Calculated properties

Formula  Space group  Case  Theory  Remark  Result
CaCuAl  P6̄m2  -  PET-OMat-S (machine-learned potential)  doubtful: it relaxed to a cell whose proportions differ from the given one's by over 8%  average volume per atom 21.1 Å³/atom
Zn₂Y  Fd3̄m  -  PBEsol  -  electron-phonon coupling constant λ 0.535; electron mean free path at 300 K 3.920 nm
PbSi₃CGe₃  Pmm2  (100) in-plane biaxial strain of +1.2%  PET-MAD-S 1.6 (machine-learned potential)  -  energy difference ΔE with respect to the unstrained lattice 2.972 meV per atom; ⟨σ∥⟩ (tension positive) 1.967 GPa
Mg₂PtPd  P4/mmm  -  PET-OMat-S (machine-learned potential)  -  Hill-averaged shear modulus GH 51.95 GPa; E_VRH 134.4 GPa; elastic stiffness constant C11 180.8 GPa; elastic stiffness constant C12 59.97 GPa; elastic stiffness constant C13 89.91 GPa; elastic stiffness constant C33 136.8 GPa
YLuO2H2  P-4m2  -  r2SCAN  -  electron effective mass m* 0.79 m_0
InAlO₃  R3m  -  MS2  -  calculated band gap Eg 2.50 eV
K₃La₂TbS₆  C2/m  -  HSE06  -  calculated band gap Eg 3.38 eV
RuPtO₄  Cmmm  -  HSE06  -  net magnetization 0.33 Bohr magnetons per atom
MgHgO2  R-3m  -  MGGAC  -  hole conductivity effective mass (directional harmonic mean) 1.344 m_0
Sn3Ge3C2  R3m  -  PBEsol  -  DOS near EF (about ±0.2 eV) 0.327 states/eV per atom
Ba₂BiTaO₆  R3̄  (101̄0) in-plane biaxial strain of -1%  r2SCAN  -  total (electronic + ionic) dielectric constant 91.2
MgHgSn₂P₄  I4̄  -  r2SCAN  -  calculated band gap Eg 0.95 eV
BeZn₂O₃  Imm2  -  HSE06  -  calculated band gap Eg 3.57 eV
Cd₆S₅Se  R3m  -  r2SCAN  -  average volume per atom 25.9 Å³/atom
GaB₂NSb₂  P3m1  -  HSEsol  -  calculated band gap Eg 0.00 eV
SrCaAgP  F4̄3m  -  PBEsol  -  Hill-averaged shear modulus GH 27.62 GPa; E_VRH 69.61 GPa; elastic stiffness constant C11 102.0 GPa; elastic stiffness constant C12 21.62 GPa; elastic stiffness constant C44 21.39 GPa; Poisson's ratio (Voigt–Reuss–Hill average) 0.260